First-principles data

[DFT-LDA] Ca5Ge3H (space group I4/mcm), neutral H vacancy, 36-atom cell, from the pure elements (remark: doubtful: it includes the strain energy of another functional's geometry): energy of formation = 0.8 eV
[HSE] La2Pt4AlGe3 (space group P-4m2), neutral missing platinum atom (site 2 of 3), 30-atom supercell, referenced to the pure elements (remark: doubtful: it includes the strain energy of another functional's geometry): energy of formation = 1.7 eV
[GGA-PBEsol] Mg9InSn2 (space group P4/mmm), neutral indium on the tin site, 24-atom supercell, referenced to the pure elements: energy of formation = 0.3 eV
[HSE] ordered In0.375Ga0.625As (space group P1), neutral missing indium atom (site 3 of 3), 32-atom supercell, referenced to the pure elements (remark: doubtful: it includes the strain energy of another functional's geometry): energy of formation = 4.1 eV